First-principles data

DFT (r2SCAN) run on monoclinic AgF2 in P21/c, no. 14 finished: DOS within ~0.2 eV of EF = 0.432 states/eV per atom
WC run on rock-salt MgSe in Fm-3m finished: calculated band gap Eg = 1.8 eV; vs observed: MgSe (zinc blende, F-43m): band gap 4.05 eV (300 K)